DFT results

## simple cubic Ge [Pm-3m, cubic], (111) facet, 9.2-Å-thick slab
PBE results
remark: doubtful: it includes the strain energy of another functional's geometry
specific surface energy: 0.77 J/m²
experimental value: Ge (Fd-3m): surface energy = 1.06 J/m² ((111) face, near liquid nitrogen temperature)

## orthorhombic Fe3CoPdNi [Amm2, orthorhombic], (010) facet, 3.6-Å-thick slab
r2SCAN results
remark: doubtful: it includes the strain energy of another functional's geometry
specific surface energy: 2.14 J/m²

## orthorhombic TaNb2 [Fmmm, orthorhombic], (001) facet, 14.0-Å-thick slab
LDA (VWN) results
remark: doubtful: it includes the strain energy of another functional's geometry
specific surface energy: 2.34 J/m²

## hexagonal ZrMoP2 [P-6m2, hexagonal], (11-20) facet, 8.2-Å-thick slab
PBEsol results
specific surface energy: 2.31 J/m²

## hexagonal Mg5Pb [P-62m, hexagonal], (10-10) facet, 9.6-Å-thick slab
PBEsol results
specific surface energy: 0.78 J/m²

## cubic NiTi2 [Fm-3m, cubic], (111) facet, 10.0-Å-thick slab
PET-OMat-S (machine-learned potential) results
specific surface energy: 1.26 J/m²

## orthorhombic SnSiO4 [Pmn2_1, orthorhombic], (100) facet, 7.4-Å-thick slab
PET-MAD-S 1.6 (machine-learned potential) results
specific surface energy: 1.64 J/m²

## scheelite-type SrMoO4 [I41/a], (001) surface, 9.1 Å film
PBE results
specific surface energy: 0.38 J/m²